Calculated properties

[hybrid DFT (HSE06)] MgHfZn (P4/nmm, tetragonal): incompressibility = 68 GPa
[DFT (PBEsol)] SrPt3P (I4mm, tetragonal): incompressibility = 154 GPa
[MACE-MPA-0 (machine-learned potential)] MnRhCoSi (F-43m, cubic): incompressibility = 206 GPa
[hybrid DFT (HSE06)] Fe6AlGaSi4 (I4/mmm, tetragonal): incompressibility = 259 GPa
[PET-OMAD-S (machine-learned potential)] Zn3Al5 (Cmmm, orthorhombic): incompressibility = 74 GPa
[DFT (PBEsol)] SrYInSnO6 (R3, rhombohedral): incompressibility = 137 GPa
[DFT (PBEsol)] α-CaH2: incompressibility = 50 GPa
[hybrid DFT (HSE06)] BaZn2Al2 (P4/mmm, tetragonal): incompressibility = 51 GPa
[HSE06+D3(BJ)] Y3ScS6 (Cm, monoclinic): incompressibility = 45 GPa
[DFT (PBEsol)] HgGa4P4S (R3m, rhombohedral): incompressibility = 80 GPa
[DFT (r2SCAN)] SrFeCoP2 (I-4m2): incompressibility = 103 GPa
[DFT (PBEsol)] Ta2Au2In (I4/mmm): incompressibility = 145 GPa
[DFT (PBEsol)] CsBaSb (P4/nmm, tetragonal): incompressibility = 13 GPa
[SevenNet-0 (machine-learned potential)] Sr2CaZn3 (P4/mmm, tetragonal): incompressibility = 25 GPa
[DFT (PBEsol)] FeGa2Te4 (P-42m, tetragonal) (remark: not the ground state): incompressibility = 36 GPa
[PET-OMAD-S (machine-learned potential)] CuRhO2 (C2/m): incompressibility = 178 GPa
[DFT (PBEsol)] YCd (R-3m): incompressibility = 65 GPa
[DFT (PBEsol)] RbKSeS (P3m1, trigonal): incompressibility = 17 GPa
[PET-OMat-S (machine-learned potential)] KNaMg2Bi2 (P4mm, tetragonal): incompressibility = 19 GPa
[DFT (PBEsol)] SrMgAg2Ga2 (P-3m1, trigonal): incompressibility = 58 GPa
[PET-OMat-S (machine-learned potential)] ZrMo4VN6 (R3): incompressibility = 305 GPa
[DFT (PBEsol)] Mg2AgGaS4 (I-42m, tetragonal): incompressibility = 64 GPa
[SevenNet-0 (machine-learned potential)] K2VMnF6 (Fm-3m, cubic): incompressibility = 56 GPa
[MACE-MPA-0 (machine-learned potential)] CuAl4GaO8 (R3m): incompressibility = 199 GPa